DFT results

Compound  Symmetry  Case  Functional  Remark  Result
VSb2Se4  C2/m  neutral vacancy on the vanadium sublattice (site 2 of 2), relative to the pure elements, supercell of 28 atoms  LDA  doubtful: it includes the strain energy of another functional's geometry  formation energy 0.22 eV
Ag3Rh2Mg4  P-3m1  (10-10) facet, 15.4 Å thick film  r²SCAN  -  work function 3.94 eV
FeB  Cmcm  Mo substitutional on Fe, 1/12 substitution  r²SCAN  doubtful: two programs disagree under PBEsol  substitution energy 0.10 eV
PdY2Ge  Amm2  -  rMS-RPBEl  doubtful: it includes the strain energy of another functional's geometry  formation energy -0.94 eV/atom
CoTeO3  Pnma  -  MACE-MPA-0 (machine-learned potential)  not the ground state  shear modulus (Hill average) 39.98 GPa; Young's modulus (Hill average) 104.9 GPa; Poisson's ratio (Hill average) 0.312; longitudinal speed of sound in a polycrystal 4.880 km/s; transverse speed of sound in a polycrystal 2.553 km/s; elastic Debye temperature 364.5 K
YB4  P4/mbm  (101) facet, 3.5 Å thick film  PBEsol  -  density of states within about 0.2 eV of the Fermi level 0.370 states/eV per atom
Ba2Sn3PbTe6  Cm  -  r²SCAN  -  volume 36.7 Å³/atom
Cr3W2V  P4/mmm  (110) facet, 6.3 Å thick film  r²SCAN  -  density of states within about 0.2 eV of the Fermi level 1.122 states/eV per atom
HoVO4  I41/a  -  PBEsol  -  magnetic moment 0.67 μB/atom
Pt2CuAl2  P4/mbm  neutral Cu vacancy, 30-atom cell  r²SCAN+rVV10  -  density of states within about 0.4 eV of the Fermi level 0.225 states/eV per atom
Te2Se  P6_3mc  2D sheet, thickness of 2 layers  HISS+SOC  doubtful  electron affinity 5.67 eV
Ru3RhAl4  I4/mmm  -  r²SCAN  -  lattice constant a 4.208 Å; lattice constant c 11.95 Å; density 8.069 g/cm³; mean distance to the nearest neighbour 2.575 Å; shortest distance between two atoms 2.573 Å
V2MnS6  C2/m  -  r²SCAN+D3(BJ)  doubtful: it includes the strain energy of another functional's geometry  formation energy -0.90 eV/atom
PbAlNi  F-43m  -  PBEsol  -  volume 18.2 Å³/atom
Mg12S10TeSe  C2  -  HSE06  -  density 2.384 g/cm³; mean distance to the nearest neighbour 2.471 Å; lattice constant a 11.53 Å; lattice constant b 11.52 Å; lattice constant c 9.063 Å; β of the conventional cell 108.5 °
Mn2FeGe  F-43m  (110) surface, 6.0 Å film  r²SCAN  doubtful  surface energy 1.32 J/m2
Al3AuRu2  P4/mmm  (110) facet, 4.3 Å thick film  MS0  -  work function 4.74 eV
AlNb4C3  P6_3/mmc  P substitutional on C (site 1 of 2), x_P = 16.7%  HSE06  -  density of states within about 0.4 eV of the Fermi level 0.329 states/eV per atom
TiSiO4  F-43m  Ga substitutional on Si, 1/4 substitution  PBEsol  -  substitution energy 5.57 eV
Zn4K2SrRb5Ge4  P1  pair in the close arrangement  r²SCAN+rVV10  doubtful: the reference from which the result counts may be unsound  interaction energy of the pair (negative for attraction) -0.275 eV
SrPd2As4  I4/mmm  -  HSE06  -  formation energy -0.55 eV/atom
MoTa3C4  Pm-3m  -  r²SCAN  -  computed band gap 0.00 eV
NbK2Br2I4  C2/m  -  r²SCAN  -  density of states within about 0.4 eV of the Fermi level 0.749 states/eV per atom
SnIn2Br2I2  P-1  neutral Br self-interstitial, cell size N_atoms = 35  EV93  -  computed widest gap near the Fermi level 1.601 eV; computed gap between filled and empty levels 0.000 eV
Nb2GaInO8  P2  -  OFR2  -  electron effective mass 1.32 m_e
Al4NP3  R3m  -  optB88-vdW  -  hole mass (harmonic mean over directions) 0.383 m_e
Ga6PtHf  R-3m  -  LDA  -  density of states within about 0.4 eV of the Fermi level 0.296 states/eV per atom
In2ZnMg6  P-62m  (10-10) facet, 21.0 Å thick film  PET-OMat-S (machine-learned potential)  -  surface energy 0.59 J/m2
TiCoNi2Si2  P21/m  -  HSE06  doubtful: it includes the strain energy of another functional's geometry  formation energy -0.56 eV/atom
TiSiC2  Pmc21  (010) surface, 11.9 Å film  HSE06  -  computed smallest direct gap 1.100 eV
SnCuF6  P-1  -  PBEsol  -  largest spin moment on one atom 0.753 μB
In2Sc3Te6  C2/m  (110) facet, 11.9 Å thick film  HSE06  -  electron affinity 4.58 eV